First-principles data

Compound & Space group & Case & Method & Remark & Result \\
\hline
Ca2TiVO6 & P4/mmm & - & DFT (PBE) & doubtful & D(E_F) 0.271 states/eV per atom; maximum local spin moment 0.492 μ_B \\
anti-NiAs-type niobium nitride & - & - & DFT (PBE) & - & D(E_F) 0.198 states/eV per atom; average Fermi velocity 4.570 10⁵ m/s \\
CuW₃ & Fm3̄m, no. 225 & - & DFT (LDA) & - & D(E_F) 1.140 states/eV per atom \\
V2O2ClBr & - & sheet & DFT (PBEsol) & - & D(E_F) 0.886 states/eV per atom; spin polarization P close to the Fermi level 100 %; maximum local spin moment 1.533 μ_B \\
CuO₆Sn₂Zn & R3, no. 146 & at 16 GPa & PBE+D3 & - & D(E_F) 0.456 states/eV per atom; spin polarization P close to the Fermi level -100 %; maximum local spin moment 0.636 μ_B \\
CoHfNiSi₂ & I4̄m2, no. 119 & - & DFT (r2SCAN) & - & D(E_F) 0.410 states/eV per atom; spin polarization P close to the Fermi level 1.39 %; maximum local spin moment 0.834 μ_B \\
Ag₃Li & P6₃/mmc, no. 194 & +2% equibiaxial strain in (0001) & MS2 & - & D(E_F) 0.308 states/eV per atom \\
B1 hafnium nitride & - & - & DFT (r2SCAN) & - & D(E_F) 0.300 states/eV per atom; average Fermi velocity 11.15 10⁵ m/s \\
C₂HfY & R3̄m, no. 166 & - & r2SCAN+SOC & - & D(E_F) 0.502 states/eV per atom; average Fermi velocity 5.926 10⁵ m/s \\
BiNbO₆Pb₂ & P4/mmm, no. 123 & - & DFT (PBEsol) & - & D(E_F) 0.207 states/eV per atom \\
AgInMnPd & F4̄3m, no. 216 & - & DFT (r2SCAN) & - & D(E_F) 0.343 states/eV per atom; average Fermi velocity 9.309 10⁵ m/s; spin polarization P close to the Fermi level -15.53 %; maximum local spin moment 4.272 μ_B \\
BiInSb₂Te₆ & R3m, no. 160 & at 1 GPa & DFT (r2SCAN) & - & D(E_F) 0.015 states/eV per atom \\
face-centered cubic niobium & - & - & WC & - & D(E_F) 1.479 states/eV per atom; average Fermi velocity 5.224 10⁵ m/s \\
lutetium monoselenide & F4̄3m, no. 216 & - & DFT (LDA) & - & D(E_F) 0.513 states/eV per atom; average Fermi velocity 6.006 10⁵ m/s; relative energy (rocksalt phase = 0) 512.0 meV per atom \\
CoPd₃Si₄ & Pm, no. 6 & - & DFT (PBE) & - & D(E_F) 0.267 states/eV per atom \\
Ag₄Mg₃Sc & Im3̄m, no. 229 & - & DFT (LDA) & - & D(E_F) 0.640 states/eV per atom \\